Computed values

| compound | symmetry | case | method | remark | result |
|---|---|---|---|---|---|
| ordered AlSe0.75S0.25 | P3m1 | - | PBE+D3(BJ) | - | a-axis lattice constant 3.685 Å; c 16.18 Å |
| GeSiO4 | P21/c | (010) surface, 8.6 Å film | PBEsol | - | average nearest-neighbor distance ⟨dNN⟩ 1.766 Å; film thickness (nucleus to nucleus) 8.372 Å; shortest interatomic distance 1.706 Å |
| RuCuAl4 | P4/mmm | neutral C interstitial, 24-atom cell | PBEsol | - | near-Fermi-level density of states (DOS, window half-width ≈ 0.4 eV) 0.337 states/eV per atom |
| TiWGe2Si2 | F222 | - | SevenNet-l3i5 (machine-learned potential) | - | frequency of the lowest Γ-point optical mode (negative values denote imaginary frequencies) 110.8 cm⁻¹ |
| B2AsSb | P3m1 | - | PBE | - | frequency of the highest optical mode at Γ in the computed cell 675.8 cm⁻¹ |
| VW3Ge2Si6 | C2/m | point defect Ga_Si (next to 1 Ge, 4 Si, 3 V and 2 W), 1 in 18 | r2SCAN | doubtful: it includes the strain energy of another functional's geometry | substitution energy 0.54 eV |
| elpasolite K2NaAlH6 | - | - | PBEsol | - | formation enthalpy -0.27 eV per atom |
| InGaAl2Se6 | P1 | - | r²SCAN+D3(BJ) | doubtful: it includes the strain energy of another functional's geometry | formation enthalpy -0.84 eV per atom |